Simulation summary

formula & space group & functional & density of states within about 0.2 eV of the Fermi energy [states/eV per atom] \\
\hline
SrGa$_{6}$ & P4/mmm, no. 123 & r2SCAN & 0.315 \\
Sc$_{4}$Au$_{3}$ & R-3m, no. 166 & LDA & 1.137 \\